Simulation summary

| compound | system | functional | remark | result |
|---|---|---|---|---|
| 6-atom Ag cluster on α-cristobalite SiO$_{2}$(101) at 4.9 F nm⁻² | lowest form found, unreacted with the surface | rev-vdW-DF2 | the same calculation in r2SCAN+rVV10 missed its lab check | −E$_{form}$ per atom of the adsorbed cluster, relative to isolated adatoms (positive = stable) 1.38 eV; energy per atom above the bulk-metal reference 1.23 eV; average binding energy per atom of the supported cluster, free-atom reference (positive = bound) 1.53 eV; E_4 + E_2 − E$_{N}$ (adsorbed clusters, N the total number of atoms) 2.02 eV; E_3 + E_3 − E$_{N}$ (adsorbed clusters, N the total number of atoms) 3.17 eV |
| Cu_2 on NH-terminated TiN(111), NH filling every site of the next N layer | lowest form found, unreacted with the surface | RPBE | the same calculation in r2SCAN+rVV10 missed its lab check; an idealized termination | −E$_{form}$ per atom of the adsorbed cluster, relative to isolated adatoms (positive = stable) 0.35 eV; reaction energy for cluster(N) → cluster(N−1) + isolated adatom, all adsorbed 0.70 eV; energy per atom above the bulk-metal reference 1.66 eV; average binding energy per atom of the supported cluster, free-atom reference (positive = bound) 1.38 eV |
| Ti_3 supported on non-terminated Si(100) with a p(2×2) buckled-dimer structure | lowest form found, unreacted with the surface | r2SCAN+rVV10 | this method missed its lab check; may include a change of the surface itself; an atom lies within the surface; rests on an intact structure that is metastable against reacting with the surface; the flat form isn't level | −E$_{form}$ per atom of the adsorbed cluster, relative to isolated adatoms (positive = stable) -0.31 eV; reaction energy for cluster(N) → cluster(N−1) + isolated adatom, all adsorbed -0.10 eV; energy per atom above the bulk-metal reference 0.09 eV; average binding energy per atom of the supported cluster, free-atom reference (positive = bound) 4.78 eV |